Q: What does r²SCAN+rVV10 give for CoNi3 (R-3m) (+2.4% biaxial strain in the (0001) plane, other dimensions held)?
A: The near-Fermi-level density of states (DOS, window half-width ≈ 0.2 eV) is 1.142 states/eV per atom, the mean Fermi speed is 3.249 10⁵ m/s, the spin polarization near E_F is -75.23 %, the largest local magnetic moment (spin contribution) is 1.979 Bohr magnetons, the ΔE vs. the undeformed cell is 20.53 meV per atom and the mean in-plane stress σ_∥ (positive = tensile) is 11.88 GPa.
Measurements on unstrained CoNi3 (Fm-3m) find an ordered moment of 1.9 μB (for Co, neutron diffraction).

Task: estimate the DFT-PBEsol result for W2IrCuAl2 (F222).
Answer: near-Fermi-level density of states (DOS, window half-width ≈ 0.2 eV) 0.390 states/eV per atom, modulus of rigidity (Hill average) 69.82 GPa, polycrystalline Young's modulus (Hill) 189.8 GPa, isotropically averaged Drude plasma energy 3.787 eV, ρ × λ (directional average) 16.70 10⁻¹⁶ Ω m² and Poisson's ratio from the Hill-averaged bulk and shear moduli 0.359

Task: estimate the r²SCAN+SOC result for La2PdIrAl4 (Amm2).
Answer: near-Fermi-level density of states (DOS, window half-width ≈ 0.2 eV) 0.668 states/eV per atom

Q: What does SG4 give for anti-CdI2-type tantalum hemicarbide?
A: The near-Fermi-level density of states (DOS, window half-width ≈ 0.2 eV) is 0.234 states/eV per atom, the mean Fermi speed is 4.529 10⁵ m/s, the isotropically averaged Drude plasma energy is 3.591 eV, the free-carrier plasma energy in the ab plane is 3.453 eV, the Drude plasma energy ħω_p along the c axis is 3.854 eV and the ρ × λ (directional average) is 22.87 10⁻¹⁶ Ω m².